{"formula": "rhombohedral Al", "sg": "#166", "xc": "DFT (r2SCAN)", "intensity reflection coefficient at 450 nm [%]": 93, "intensity reflection coefficient at 550 nm [%]": 93, "intensity reflection coefficient at 633 nm [%]": 93, "intensity reflection coefficient at 650 nm [%]": 93}
{"formula": "trigonal ordered Ba0.5Ca0.5PdGa", "sg": "#164", "xc": "DFT (r2SCAN)", "intensity reflection coefficient at 450 nm [%]": 52, "intensity reflection coefficient at 550 nm [%]": 68, "intensity reflection coefficient at 633 nm [%]": 69, "intensity reflection coefficient at 650 nm [%]": 69}
{"formula": "tetragonal Ni7InP2", "sg": "#139", "xc": "DFT (r2SCAN)", "intensity reflection coefficient at 450 nm [%]": 53, "intensity reflection coefficient at 550 nm [%]": 55, "intensity reflection coefficient at 633 nm [%]": 60, "intensity reflection coefficient at 650 nm [%]": 60}
{"formula": "cubic YMgPtAu", "sg": "#216", "xc": "DFT (r2SCAN)", "intensity reflection coefficient at 450 nm [%]": 40, "intensity reflection coefficient at 550 nm [%]": 58, "intensity reflection coefficient at 633 nm [%]": 76, "intensity reflection coefficient at 650 nm [%]": 78}
{"formula": "tetragonal Sr2Pd4Zn3Ge", "sg": "#115", "xc": "DFT (r2SCAN)", "intensity reflection coefficient at 450 nm [%]": 56, "intensity reflection coefficient at 550 nm [%]": 62, "intensity reflection coefficient at 633 nm [%]": 67, "intensity reflection coefficient at 650 nm [%]": 68}
{"formula": "Pt2RhSe6", "sg": "C2/m", "xc": "r2SCAN+rVV10", "intensity reflection coefficient at 450 nm [%]": 54, "intensity reflection coefficient at 550 nm [%]": 50, "intensity reflection coefficient at 633 nm [%]": 48, "intensity reflection coefficient at 650 nm [%]": 48}
{"formula": "monoclinic Sr2Ag3Zn2", "sg": "#12", "xc": "DFT (r2SCAN)", "intensity reflection coefficient at 450 nm [%]": 55, "intensity reflection coefficient at 550 nm [%]": 60, "intensity reflection coefficient at 633 nm [%]": 65, "intensity reflection coefficient at 650 nm [%]": 66}
{"formula": "hexagonal Zr5CAs3", "sg": "#193", "xc": "DFT (r2SCAN)", "intensity reflection coefficient at 450 nm [%]": 50, "intensity reflection coefficient at 550 nm [%]": 52, "intensity reflection coefficient at 633 nm [%]": 55, "intensity reflection coefficient at 650 nm [%]": 56}
{"formula": "tetragonal BaMg2RhZn", "sg": "#123", "xc": "DFT (r2SCAN)", "intensity reflection coefficient at 450 nm [%]": 37, "intensity reflection coefficient at 550 nm [%]": 42, "intensity reflection coefficient at 633 nm [%]": 39, "intensity reflection coefficient at 650 nm [%]": 38}
{"formula": "monoclinic PdAu5Ga4", "sg": "#12", "xc": "DFT (r2SCAN)", "intensity reflection coefficient at 450 nm [%]": 60, "intensity reflection coefficient at 550 nm [%]": 62, "intensity reflection coefficient at 633 nm [%]": 70, "intensity reflection coefficient at 650 nm [%]": 71}
{"formula": "orthorhombic Sc5Rh6Ga", "sg": "#71", "xc": "DFT (r2SCAN)", "intensity reflection coefficient at 450 nm [%]": 33, "intensity reflection coefficient at 550 nm [%]": 43, "intensity reflection coefficient at 633 nm [%]": 54, "intensity reflection coefficient at 650 nm [%]": 55}
{"formula": "rhombohedral BaMg2Au4Al", "sg": "#166", "xc": "DFT (r2SCAN)", "intensity reflection coefficient at 450 nm [%]": 70, "intensity reflection coefficient at 550 nm [%]": 63, "intensity reflection coefficient at 633 nm [%]": 65, "intensity reflection coefficient at 650 nm [%]": 66}
{"formula": "monoclinic TaNbSe3", "sg": "#11", "xc": "DFT (r2SCAN)", "intensity reflection coefficient at 450 nm [%]": 38, "intensity reflection coefficient at 550 nm [%]": 38, "intensity reflection coefficient at 633 nm [%]": 37, "intensity reflection coefficient at 650 nm [%]": 37}
{"formula": "rhombohedral BaNi2Cu", "sg": "#160", "xc": "DFT (r2SCAN)", "intensity reflection coefficient at 450 nm [%]": 53, "intensity reflection coefficient at 550 nm [%]": 54, "intensity reflection coefficient at 633 nm [%]": 54, "intensity reflection coefficient at 650 nm [%]": 54}
{"formula": "hexagonal CeReH9", "sg": "#194", "xc": "DFT (r2SCAN)", "intensity reflection coefficient at 450 nm [%]": 12, "intensity reflection coefficient at 550 nm [%]": 12, "intensity reflection coefficient at 633 nm [%]": 11, "intensity reflection coefficient at 650 nm [%]": 11}
{"formula": "hexagonal OsB2", "xc": "DFT (r2SCAN)", "intensity reflection coefficient at 450 nm [%]": 49, "intensity reflection coefficient at 550 nm [%]": 47, "intensity reflection coefficient at 633 nm [%]": 42, "intensity reflection coefficient at 650 nm [%]": 41}